{"formula": "TiCrN", "sg": "P4/nmm", "case": "(100) surface, 4.4 Å film", "xc": "PBEsol+DMFT", "long-time d-shell moment in the paramagnet (maximum over sites) [Bohr magnetons]": 2.048, "largest instantaneous d-shell moment m_inst [Bohr magnetons]": 2.813}
{"formula": "trigonal HfTi3Zn8", "sg": "P3m1, no. 156", "case": "neutral V(Ti) center (next to 3 Hf, 1 Ti and 12 Zn), 36-site supercell", "xc": "PBEsol+DMFT", "long-time d-shell moment in the paramagnet (maximum over sites) [Bohr magnetons]": 0.866, "largest instantaneous d-shell moment m_inst [Bohr magnetons]": 1.891}